Computed values

Hf<sub>3</sub>Sb (Pm-3n, cubic), on the lattice of Ti3Sb / r2SCAN (remark: without LO-TO splitting) / top optical phonon: 225 cm-1
RbIn<sub>4</sub>I<sub>5</sub> (I4/m, tetragonal), +2.25% biaxial strain in the (001) plane, other dimensions held / PBEsol (remark: without LO-TO splitting) / top optical phonon: 112 cm-1
InGa<sub>4</sub>As<sub>5</sub> (I-4, tetragonal) / PBEsol (remark: without LO-TO splitting) / top optical phonon: 259 cm-1
CaCu<sub>4</sub>In (F-43m, cubic), +0.75% uniaxial strain along [001] / r2SCAN (remark: without LO-TO splitting) / top optical phonon: 247 cm-1
TiZrNb<sub>2</sub>Si<sub>2</sub> (I4mm, tetragonal) / HSE06 (remark: without LO-TO splitting) / top optical phonon: 399 cm-1
NaLiCdO2 (P3m1) / r2SCAN (remark: without LO-TO splitting) / top optical phonon: 503 cm-1
Ta<sub>3</sub>Cr (P4/mmm, tetragonal), +1% biaxial strain in the (100) plane / HSE06 (remark: without LO-TO splitting) / top optical phonon: 271 cm-1
TaSnS<sub>3</sub>Te (P3m1, trigonal) / r2SCAN+D3(BJ) (remark: without LO-TO splitting) / top optical phonon: 390 cm-1